- ZnWO4 (C2/c), electrons: r²SCAN with spin–orbit coupling thermoelectric power (TEP) at 300 K with doping of 1e+18 per cubic centimetre -683 μV/K, thermoelectric power (TEP) at 300 K with doping of 1e+19 per cubic centimetre -484 μV/K, thermoelectric power (TEP) at 300 K with doping of 1e+20 per cubic centimetre -289 μV/K, thermoelectric power (TEP) at 300 K with doping of 1e+21 per cubic centimetre -116 μV/K
- SrTi4(PO4)6 (R-3), electrons: r²SCAN with spin–orbit coupling (remark: The electrons are so heavy that they may hop rather than move in bands, which the calculation assumes) thermoelectric power (TEP) at 300 K with doping of 1e+18 per cubic centimetre -805 μV/K, thermoelectric power (TEP) at 300 K with doping of 1e+19 per cubic centimetre -606 μV/K, thermoelectric power (TEP) at 300 K with doping of 1e+20 per cubic centimetre -408 μV/K, thermoelectric power (TEP) at 300 K with doping of 1e+21 per cubic centimetre -208 μV/K
- MgZnS2 (Cm), electrons: r²SCAN with spin–orbit coupling thermoelectric power (TEP) at 300 K with doping of 1e+18 per cubic centimetre -313 μV/K, thermoelectric power (TEP) at 300 K with doping of 1e+19 per cubic centimetre -135 μV/K, thermoelectric power (TEP) at 300 K with doping of 1e+20 per cubic centimetre -36 μV/K
- WS₂ (P6̄m2, hexagonal), p-type carriers: r²SCAN with spin–orbit coupling (remark: The undoped crystal's own electrons and holes change the coefficient by 10 μV/K or more up to 10¹⁸ per cm³ at 900 K, and the second set's often at heavier doping and lower temperature too. Those values hang on the gap, and on giving electrons and holes the same relaxation time. r2SCAN usually makes a gap too narrow. HSE06 gives these bands a gap of 1.59 eV) thermoelectric power (TEP) at 300 K with doping of 1e+18 per cubic centimetre 448 μV/K, thermoelectric power (TEP) at 300 K with doping of 1e+19 per cubic centimetre 253 μV/K, thermoelectric power (TEP) at 300 K with doping of 1e+20 per cubic centimetre 84 μV/K, thermoelectric power (TEP) at 300 K with doping of 1e+21 per cubic centimetre 38 μV/K
- Zn(NO₃)₂ (R3̄, rhombohedral), p-type carriers: r²SCAN with spin–orbit coupling (remark: The holes are so heavy that they may hop rather than move in bands, which the calculation assumes) thermoelectric power (TEP) at 300 K with doping of 1e+18 per cubic centimetre 762 μV/K, thermoelectric power (TEP) at 300 K with doping of 1e+19 per cubic centimetre 564 μV/K, thermoelectric power (TEP) at 300 K with doping of 1e+20 per cubic centimetre 367 μV/K, thermoelectric power (TEP) at 300 K with doping of 1e+21 per cubic centimetre 180 μV/K
- AgBiSCl2 (Cmcm), electrons: r²SCAN with spin–orbit coupling (remark: The undoped crystal's own electrons and holes change the coefficient by 10 μV/K or more up to 10¹⁸ per cm³ at 900 K, and the second set's often at heavier doping and lower temperature too. Those values hang on the gap, and on giving electrons and holes the same relaxation time. r2SCAN usually makes a gap too narrow. HSE06 gives these bands a gap of 1.55 eV) thermoelectric power (TEP) at 300 K with doping of 1e+18 per cubic centimetre -508 μV/K, thermoelectric power (TEP) at 300 K with doping of 1e+19 per cubic centimetre -311 μV/K, thermoelectric power (TEP) at 300 K with doping of 1e+20 per cubic centimetre -131 μV/K, thermoelectric power (TEP) at 300 K with doping of 1e+21 per cubic centimetre -26 μV/K
- Na2MgAlF7 (Imma), electrons: r²SCAN with spin–orbit coupling thermoelectric power (TEP) at 300 K with doping of 1e+18 per cubic centimetre -422 μV/K, thermoelectric power (TEP) at 300 K with doping of 1e+19 per cubic centimetre -230 μV/K, thermoelectric power (TEP) at 300 K with doping of 1e+20 per cubic centimetre -77 μV/K
- Sr₇H₁₂Cl₂ (P6̄, hexagonal), p-type carriers: HSE06 with spin–orbit coupling thermoelectric power (TEP) at 300 K with doping of 1e+18 per cubic centimetre 723 μV/K, thermoelectric power (TEP) at 300 K with doping of 1e+19 per cubic centimetre 525 μV/K, thermoelectric power (TEP) at 300 K with doping of 1e+20 per cubic centimetre 328 μV/K, thermoelectric power (TEP) at 300 K with doping of 1e+21 per cubic centimetre 138 μV/K
- Yb₄Mg₄Fe₃H₂₂ (P4̄3m, cubic), electron carriers: r²SCAN with spin–orbit coupling (remark: The undoped crystal's own electrons and holes change the coefficient by 10 μV/K or more up to 10²¹ per cm³ at 300 K, up to 10²¹ at 600 K and up to 10²¹ at 900 K, and the second set's often at heavier doping and lower temperature too. Those values hang on the gap, and on giving electrons and holes the same relaxation time. r2SCAN can close a real gap. HSE06 gives these bands a gap of 1.35 eV) thermoelectric power (TEP) at 300 K with doping of 1e+18 per cubic centimetre -102 μV/K, thermoelectric power (TEP) at 300 K with doping of 1e+19 per cubic centimetre -102 μV/K, thermoelectric power (TEP) at 300 K with doping of 1e+20 per cubic centimetre -100 μV/K, thermoelectric power (TEP) at 300 K with doping of 1e+21 per cubic centimetre -79 μV/K
- IrGa₃ (P4₂/mnm, tetragonal), p-type carriers: r²SCAN with spin–orbit coupling (remark: The undoped crystal's own electrons and holes change the coefficient by 10 μV/K or more up to 10²⁰ per cm³ at 300 K, up to 10²⁰ at 600 K and up to 10²¹ at 900 K, and the second set's often at heavier doping and lower temperature too. Those values, of which some even have their sign reversed, hang on the gap, and on giving electrons and holes the same relaxation time. HSE06 gives these bands no gap) thermoelectric power (TEP) at 300 K with doping of 1e+18 per cubic centimetre 33 μV/K, thermoelectric power (TEP) at 300 K with doping of 1e+19 per cubic centimetre 89 μV/K, thermoelectric power (TEP) at 300 K with doping of 1e+20 per cubic centimetre 213 μV/K, thermoelectric power (TEP) at 300 K with doping of 1e+21 per cubic centimetre 87 μV/K
- Ag₂CuPTe₄ (I4̄, tetragonal), electron carriers: r²SCAN with spin–orbit coupling (remark: The undoped crystal's own electrons and holes change the coefficient by 10 μV/K or more up to 10¹⁹ per cm³ at 300 K, up to 10²⁰ at 600 K and up to 10²⁰ at 900 K, and the second set's often at heavier doping and lower temperature too. Those values, of which some even have their sign reversed, hang on the overlap, and on giving electrons and holes the same relaxation time. r2SCAN can close a real gap. HSE06 gives these bands a gap of 0.37 eV) thermoelectric power (TEP) at 300 K with doping of 1e+18 per cubic centimetre -5 μV/K, thermoelectric power (TEP) at 300 K with doping of 1e+19 per cubic centimetre -40 μV/K, thermoelectric power (TEP) at 300 K with doping of 1e+20 per cubic centimetre -79 μV/K, thermoelectric power (TEP) at 300 K with doping of 1e+21 per cubic centimetre -41 μV/K
- B (Pnnm), electrons: r²SCAN with spin–orbit coupling thermoelectric power (TEP) at 300 K with doping of 1e+18 per cubic centimetre -564 μV/K, thermoelectric power (TEP) at 300 K with doping of 1e+19 per cubic centimetre -367 μV/K, thermoelectric power (TEP) at 300 K with doping of 1e+20 per cubic centimetre -182 μV/K, thermoelectric power (TEP) at 300 K with doping of 1e+21 per cubic centimetre -53 μV/K
- MgPt(BO₃)₂ (R3̄, rhombohedral), p-type carriers: r²SCAN with spin–orbit coupling thermoelectric power (TEP) at 300 K with doping of 1e+18 per cubic centimetre 754 μV/K, thermoelectric power (TEP) at 300 K with doping of 1e+19 per cubic centimetre 556 μV/K, thermoelectric power (TEP) at 300 K with doping of 1e+20 per cubic centimetre 358 μV/K, thermoelectric power (TEP) at 300 K with doping of 1e+21 per cubic centimetre 167 μV/K
- BaSrTe₄ (P4/nbm, tetragonal), electron carriers: HSE06 with spin–orbit coupling thermoelectric power (TEP) at 300 K with doping of 1e+18 per cubic centimetre -574 μV/K, thermoelectric power (TEP) at 300 K with doping of 1e+19 per cubic centimetre -377 μV/K, thermoelectric power (TEP) at 300 K with doping of 1e+20 per cubic centimetre -195 μV/K, thermoelectric power (TEP) at 300 K with doping of 1e+21 per cubic centimetre -79 μV/K
- Y3InC (Pm-3m), holes: r²SCAN with spin–orbit coupling (remark: The undoped crystal's own electrons and holes change the coefficient by 10 μV/K or more up to 10²⁰ per cm³ at 300 K, up to 10²⁰ at 600 K and up to 10²¹ at 900 K, and the second set's often at heavier doping and lower temperature too. Those values, of which some even have their sign reversed, hang on the overlap, and on giving electrons and holes the same relaxation time. r2SCAN can close a real gap. HSE06 gives these bands no gap) thermoelectric power (TEP) at 300 K with doping of 1e+18 per cubic centimetre -41 μV/K, thermoelectric power (TEP) at 300 K with doping of 1e+19 per cubic centimetre -38 μV/K, thermoelectric power (TEP) at 300 K with doping of 1e+20 per cubic centimetre 8 μV/K, thermoelectric power (TEP) at 300 K with doping of 1e+21 per cubic centimetre 55 μV/K
- Ag₂Hf(BO₃)₂ (C2/m, monoclinic), electron carriers: HSE06 with spin–orbit coupling thermoelectric power (TEP) at 300 K with doping of 1e+18 per cubic centimetre -388 μV/K, thermoelectric power (TEP) at 300 K with doping of 1e+19 per cubic centimetre -198 μV/K, thermoelectric power (TEP) at 300 K with doping of 1e+20 per cubic centimetre -61 μV/K
- NaScCl₄ (Pbcn, orthorhombic), p-type carriers: HSE06 with spin–orbit coupling (remark: The holes are so heavy that they may hop rather than move in bands, which the calculation assumes) thermoelectric power (TEP) at 300 K with doping of 1e+18 per cubic centimetre 673 μV/K, thermoelectric power (TEP) at 300 K with doping of 1e+19 per cubic centimetre 475 μV/K, thermoelectric power (TEP) at 300 K with doping of 1e+20 per cubic centimetre 282 μV/K, thermoelectric power (TEP) at 300 K with doping of 1e+21 per cubic centimetre 125 μV/K
- Sb₄Se₃ (R3̄m, rhombohedral), p-type carriers: r²SCAN with spin–orbit coupling (remark: The undoped crystal's own electrons and holes change the coefficient by 10 μV/K or more up to 10¹⁹ per cm³ at 300 K, up to 10²⁰ at 600 K and up to 10²⁰ at 900 K, and the second set's often at heavier doping and lower temperature too. Those values hang on the gap, and on giving electrons and holes the same relaxation time. r2SCAN usually makes a gap too narrow. HSE06 gives these bands a gap of 0.04 eV) thermoelectric power (TEP) at 300 K with doping of 1e+18 per cubic centimetre 77 μV/K, thermoelectric power (TEP) at 300 K with doping of 1e+19 per cubic centimetre 149 μV/K, thermoelectric power (TEP) at 300 K with doping of 1e+20 per cubic centimetre 71 μV/K, thermoelectric power (TEP) at 300 K with doping of 1e+21 per cubic centimetre 14 μV/K
- LiLa₂HO₃ (Immm, orthorhombic), electron carriers: r²SCAN with spin–orbit coupling thermoelectric power (TEP) at 300 K with doping of 1e+18 per cubic centimetre -521 μV/K, thermoelectric power (TEP) at 300 K with doping of 1e+19 per cubic centimetre -325 μV/K, thermoelectric power (TEP) at 300 K with doping of 1e+20 per cubic centimetre -147 μV/K, thermoelectric power (TEP) at 300 K with doping of 1e+21 per cubic centimetre -28 μV/K
- half-Heusler ZrNiSn (F-43m), holes: r²SCAN with spin–orbit coupling (remark: The undoped crystal's own electrons and holes change the coefficient by 10 μV/K or more up to 10¹⁸ per cm³ at 600 K and up to 10²⁰ at 900 K, and the second set's often at heavier doping and lower temperature too. Those values, of which some even have their sign reversed, hang on the gap, and on giving electrons and holes the same relaxation time. HSE06 gives these bands a gap of 0.58 eV) thermoelectric power (TEP) at 300 K with doping of 1e+18 per cubic centimetre 630 μV/K, thermoelectric power (TEP) at 300 K with doping of 1e+19 per cubic centimetre 432 μV/K, thermoelectric power (TEP) at 300 K with doping of 1e+20 per cubic centimetre 237 μV/K, thermoelectric power (TEP) at 300 K with doping of 1e+21 per cubic centimetre 73 μV/K
- LaBiO₃ (R3c, rhombohedral), p-type carriers: r²SCAN with spin–orbit coupling thermoelectric power (TEP) at 300 K with doping of 1e+18 per cubic centimetre 736 μV/K, thermoelectric power (TEP) at 300 K with doping of 1e+19 per cubic centimetre 538 μV/K, thermoelectric power (TEP) at 300 K with doping of 1e+20 per cubic centimetre 343 μV/K, thermoelectric power (TEP) at 300 K with doping of 1e+21 per cubic centimetre 173 μV/K
- ScBr₃ (R3̄, rhombohedral), p-type carriers: r²SCAN with spin–orbit coupling thermoelectric power (TEP) at 300 K with doping of 1e+18 per cubic centimetre 580 μV/K, thermoelectric power (TEP) at 300 K with doping of 1e+19 per cubic centimetre 383 μV/K, thermoelectric power (TEP) at 300 K with doping of 1e+20 per cubic centimetre 202 μV/K, thermoelectric power (TEP) at 300 K with doping of 1e+21 per cubic centimetre 72 μV/K
- Sc₂WO₆ (P4₂/mnm, tetragonal), p-type carriers: HSE06 with spin–orbit coupling thermoelectric power (TEP) at 300 K with doping of 1e+18 per cubic centimetre 584 μV/K, thermoelectric power (TEP) at 300 K with doping of 1e+19 per cubic centimetre 387 μV/K, thermoelectric power (TEP) at 300 K with doping of 1e+20 per cubic centimetre 197 μV/K, thermoelectric power (TEP) at 300 K with doping of 1e+21 per cubic centimetre 57 μV/K
- Ba₂NF (R3̄m, rhombohedral), electron carriers: r²SCAN with spin–orbit coupling (remark: The undoped crystal's own electrons and holes change the coefficient by 10 μV/K or more up to 10¹⁸ per cm³ at 900 K, and the second set's often at heavier doping and lower temperature too. Those values hang on the gap, and on giving electrons and holes the same relaxation time. r2SCAN usually makes a gap too narrow. HSE06 gives these bands a gap of 1.89 eV) thermoelectric power (TEP) at 300 K with doping of 1e+18 per cubic centimetre -527 μV/K, thermoelectric power (TEP) at 300 K with doping of 1e+19 per cubic centimetre -330 μV/K, thermoelectric power (TEP) at 300 K with doping of 1e+20 per cubic centimetre -149 μV/K, thermoelectric power (TEP) at 300 K with doping of 1e+21 per cubic centimetre -40 μV/K
- BaBiSe2F (P4/nmm), electrons: r²SCAN with spin–orbit coupling (remark: The undoped crystal's own electrons and holes change the coefficient by 10 μV/K or more up to 10¹⁹ per cm³ at 600 K and up to 10¹⁹ at 900 K, and the second set's often at heavier doping and lower temperature too. Those values hang on the gap, and on giving electrons and holes the same relaxation time. r2SCAN usually makes a gap too narrow. HSE06 gives these bands a gap of 0.54 eV) thermoelectric power (TEP) at 300 K with doping of 1e+18 per cubic centimetre -456 μV/K, thermoelectric power (TEP) at 300 K with doping of 1e+19 per cubic centimetre -259 μV/K, thermoelectric power (TEP) at 300 K with doping of 1e+20 per cubic centimetre -81 μV/K, thermoelectric power (TEP) at 300 K with doping of 1e+21 per cubic centimetre -23 μV/K
- Cs4CaMg3F12 (R-3m), holes: r²SCAN with spin–orbit coupling (remark: The holes are so heavy that they may hop rather than move in bands, which the calculation assumes) thermoelectric power (TEP) at 300 K with doping of 1e+18 per cubic centimetre 812 μV/K, thermoelectric power (TEP) at 300 K with doping of 1e+19 per cubic centimetre 614 μV/K, thermoelectric power (TEP) at 300 K with doping of 1e+20 per cubic centimetre 415 μV/K, thermoelectric power (TEP) at 300 K with doping of 1e+21 per cubic centimetre 215 μV/K
- Al₂WO₆ (P3̄1m, trigonal), electron carriers: HSE06 with spin–orbit coupling thermoelectric power (TEP) at 300 K with doping of 1e+18 per cubic centimetre -726 μV/K, thermoelectric power (TEP) at 300 K with doping of 1e+19 per cubic centimetre -527 μV/K, thermoelectric power (TEP) at 300 K with doping of 1e+20 per cubic centimetre -331 μV/K, thermoelectric power (TEP) at 300 K with doping of 1e+21 per cubic centimetre -150 μV/K
- C₈H₁₆Au₂N₈Zn (C2/m, monoclinic), p-type carriers: r²SCAN with spin–orbit coupling thermoelectric power (TEP) at 300 K with doping of 1e+18 per cubic centimetre 605 μV/K, thermoelectric power (TEP) at 300 K with doping of 1e+19 per cubic centimetre 406 μV/K, thermoelectric power (TEP) at 300 K with doping of 1e+20 per cubic centimetre 209 μV/K, thermoelectric power (TEP) at 300 K with doping of 1e+21 per cubic centimetre 14 μV/K
- PbSb2O6-type CaSb₂O₆ (P3̄1m, trigonal), electron carriers: HSE06 with spin–orbit coupling thermoelectric power (TEP) at 300 K with doping of 1e+18 per cubic centimetre -379 μV/K, thermoelectric power (TEP) at 300 K with doping of 1e+19 per cubic centimetre -191 μV/K, thermoelectric power (TEP) at 300 K with doping of 1e+20 per cubic centimetre -58 μV/K
- BaCa₂Bi₂ (P3̄m1, trigonal), p-type carriers: r²SCAN with spin–orbit coupling (remark: The undoped crystal's own electrons and holes change the coefficient by 10 μV/K or more up to 10¹⁸ per cm³ at 900 K, and the second set's often at heavier doping and lower temperature too. Those values hang on the gap, and on giving electrons and holes the same relaxation time. r2SCAN usually makes a gap too narrow. HSE06 gives these bands a gap of 1.18 eV) thermoelectric power (TEP) at 300 K with doping of 1e+18 per cubic centimetre 476 μV/K, thermoelectric power (TEP) at 300 K with doping of 1e+19 per cubic centimetre 287 μV/K, thermoelectric power (TEP) at 300 K with doping of 1e+20 per cubic centimetre 143 μV/K, thermoelectric power (TEP) at 300 K with doping of 1e+21 per cubic centimetre 77 μV/K
- Bi₂MoO₆ (Cmce, orthorhombic), electron carriers: HSE06 with spin–orbit coupling thermoelectric power (TEP) at 300 K with doping of 1e+18 per cubic centimetre -462 μV/K, thermoelectric power (TEP) at 300 K with doping of 1e+19 per cubic centimetre -264 μV/K, thermoelectric power (TEP) at 300 K with doping of 1e+20 per cubic centimetre -79 μV/K
- Sr2Sc2(B2O5)(BO3)2 (P-1), electrons: HSE06 with spin–orbit coupling (remark: The electrons are so heavy that they may hop rather than move in bands, which the calculation assumes) thermoelectric power (TEP) at 300 K with doping of 1e+18 per cubic centimetre -727 μV/K, thermoelectric power (TEP) at 300 K with doping of 1e+19 per cubic centimetre -529 μV/K, thermoelectric power (TEP) at 300 K with doping of 1e+20 per cubic centimetre -332 μV/K, thermoelectric power (TEP) at 300 K with doping of 1e+21 per cubic centimetre -140 μV/K